Calculated properties

compound	symmetry	case	method	result	measured
rhombohedral NaCaSeCl	No. 160	keeping the NaSrSeCl lattice	HSE06+BSE	RI at 589 nm (incl. excitons) 2.161	-
cubic Rb2NaInCl6	No. 225	-	LDA	cell volume per atom 26.2 A^3/atom	-
orthorhombic Ta2O5	No. 59	+1.6% equibiaxial strain in (100)	PET-OMAD-S (machine-learned potential)	mean phonon thermal conductivity κph at a temperature of 300 K 12.84 W m-1 K-1; average κL at room temperature (isotopically pure) 12.85 W m-1 K-1	Ta2O5 (phase not stated): thermal conductivity = 0.2 W/(m K) (thin film coating, photothermal displacement)
orthorhombic W3Ru	No. 71	-	MS-PBEl	density of states within about 0.2 eV of the Fermi energy 0.788 states/eV per atom; ⟨vF⟩ 4.455 10⁵ m/s	-